Formula, Symmetry, System, Method, r2SCAN+rVV10 four-phonon scattering fraction for heat-carrying modes at room temperature [%], "MFP below which phonons contribute 50% of κ_lat at room temperature (r²SCAN, BTE) [nm]"
CuHg2GaTe4, I-42m, temperature: 300, r2SCAN+rVV10, 30, 12.7